| Compound | Case | Functional | Remark | a_iso(⁶⁷Zn) [MHz] | ⁶⁷Zn hyperfine principal value (smallest in magnitude) [MHz] | Principal ⁶⁷Zn HFCC (middle in magnitude) [MHz] | ⁶⁷Zn hyperfine tensor eigenvalue of greatest magnitude [MHz] |
|---|---|---|---|---|---|---|---|
| amorphous gallium zinc oxide with an atomic Ga:Zn ratio of 5:1 | Zn atom (neighbours O at 1.93, 1.99, 2.00, 2.18 and 2.33 Å; nearest metal Ga at 2.97 Å; 5.13 Å from the defect) at an O vacancy (charge +1; the missing O was bonded to 3 Ga; nearest metals Ga at 1.9 Å, Ga at 2.1 Å, Ga at 2.9 Å, Ga at 3.0 Å and Zn at 3.5 Å) | HSE06 on r²SCAN geometries | not checked against measurements; a learned potential made the glass; the isotropic part lacks core polarization; this form is never the stable one in HSE06 | 11.9 | 11.3 | 11.4 | 13.1 |
| amorphous indium zinc oxide with an atomic In:Zn ratio of 1:2 | Zn atom (neighbours O at 1.92, 1.98 and 1.99 Å; H at 1.63 Å; nearest metal Zn at 2.71 Å; 1.63 Å from the defect) at an O vacancy holding one H (charge 0; as H on metal; the missing O was bonded to 1 In and 3 Zn; nearest metals Zn at 2.0 Å, Zn at 2.3 Å, Zn at 2.3 Å, In at 2.4 Å and Zn at 2.7 Å) | LAK on r²SCAN geometries | not checked against measurements; a learned potential made the glass; it may ionize in a larger cell; the isotropic part lacks core polarization; this form is never the stable one in HSE06 | 13.9 | 12.6 | 12.9 | 16.2 |
| amorphous gallium zinc oxide with an atomic Ga:Zn ratio of 1:2 | Zn atom (neighbours O at 1.94, 1.96, 2.05 and 2.14 Å; nearest metal Ga at 2.89 Å; 5.11 Å from the defect) at an O vacancy with one H 2.9 Å away (charge 0; as H on metal; the missing O was bonded to 1 Ga and 3 Zn; the metals nearest to the vacant site are Zn at 1.7 Å, Zn at 1.9 Å, Ga at 3.4 Å, Zn at 3.4 Å and Ga at 3.6 Å) | HSE06 on r²SCAN geometries | not checked against measurements; a learned potential made the glass; the isotropic part lacks core polarization; this form is never the stable one in HSE06 | 7.0 | 6.8 | 6.9 | 7.4 |
| amorphous gallium zinc oxide with an atomic Ga:Zn ratio of 1:5 | Zn atom (neighbours O at 1.92, 1.96 and 2.02 Å; nearest metal Zn at 2.76 Å; 4.76 Å from the defect) with the most spin in its sphere at an O vacancy holding one H (charge 0; as H on metal; the missing O was bonded to 4 Zn; nearest metals Zn at 1.8 Å, Zn at 1.9 Å, Zn at 2.1 Å, Zn at 2.4 Å and Zn at 3.6 Å) | LAK on r²SCAN geometries | not checked against measurements; a learned potential made the glass; the isotropic part lacks core polarization; this form is never the stable one in HSE06 | 417 | 404 | 405 | 441 |
| a-InGaZnO (In:Ga:Zn = 5:1:6) | Zn atom (neighbours O at 1.93, 1.96, 2.02 and 2.07 Å; nearest metal In at 2.86 Å; 4.72 Å from the defect) at an O vacancy with one H 2.4 Å away (charge 0; as H on metal; the missing O was bonded to 2 In and 2 Zn; the metals nearest to the vacant site are In at 1.8 Å, In at 2.0 Å, In at 2.5 Å, Zn at 2.5 Å and Zn at 2.8 Å) | LAK on r²SCAN geometries | not checked against measurements; a learned potential made the glass; it may ionize in a larger cell; the isotropic part lacks core polarization; this form is never the stable one in HSE06 | 13.4 | 12.6 | 12.9 | 14.8 |
| amorphous InGaZnO4 of low density (5.24 g/cm³) | Zn atom (neighbours O at 1.94, 1.95, 1.96 and 2.07 Å; nearest metal Ga at 2.63 Å; 4.95 Å from the defect) at an O vacancy holding one H (charge 0; as H on metal; the missing O was bonded to 2 In and 1 Ga; nearest metals Ga at 2.0 Å, In at 2.3 Å, In at 2.9 Å, Ga at 3.0 Å and In at 3.5 Å) | HSE06 on r²SCAN geometries | not checked against measurements; a learned potential made the glass; it may ionize in a larger cell; the isotropic part lacks core polarization; this form is never the stable one in HSE06 | 27.9 | 24.5 | 26.7 | 32.4 |
| a-InGaZnO (In:Ga:Zn = 5:1:3) | Zn atom (neighbours O at 1.91, 1.98, 1.99 and 2.32 Å; nearest metal Ga at 2.91 Å; 4.74 Å from the defect) at an O vacancy with one H 2.4 Å away (charge 0; as H on metal; the missing O was bonded to 2 In, 1 Ga and 1 Zn; the metals nearest to the vacant site are In at 2.0 Å, In at 2.0 Å, In at 2.6 Å, In at 3.3 Å and Ga at 3.5 Å) | LAK on r²SCAN geometries | not checked against measurements; a learned potential made the glass; the structure isn't a minimum in HSE06; it may ionize in a larger cell; the isotropic part lacks core polarization; this form is never the stable one in HSE06 | 38.1 | 37.5 | 37.5 | 39.3 |
| a-InGaZnO (In:Ga:Zn = 4:1:1) | Zn atom (neighbours O at 1.88, 1.90 and 2.05 Å; nearest metal In at 2.90 Å; 1.92 Å from the defect) at an O vacancy with one H 3.5 Å away (charge 0; as H on metal; the missing O was bonded to 2 In, 1 Ga and 1 Zn; the metals nearest to the vacant site are Zn at 1.9 Å, In at 1.9 Å, Zn at 2.7 Å, In at 2.7 Å and In at 3.5 Å) | r2SCAN | not checked against measurements; a learned potential made the glass; it may ionize in a larger cell; the isotropic part lacks core polarization; this form is never the stable one in HSE06 | 209 | 198 | 202 | 227 |
| amorphous indium zinc oxide with an atomic In:Zn ratio of 2:1 | Zn atom (neighbours O at 1.93, 1.95 and 2.05 Å; H at 1.72 Å; nearest metal Zn at 2.81 Å; 1.72 Å from the defect) at an O vacancy with one H 3.3 Å away (charge 0; as H on metal; the missing O was bonded to 1 In and 2 Zn; the metals nearest to the vacant site are In at 2.0 Å, In at 2.0 Å, In at 2.6 Å, In at 2.7 Å and In at 3.8 Å) | r2SCAN | not checked against measurements; a learned potential made the glass; it may ionize in a larger cell; the isotropic part lacks core polarization; this form is never the stable one in HSE06 | 22.0 | 18.7 | 20.4 | 26.8 |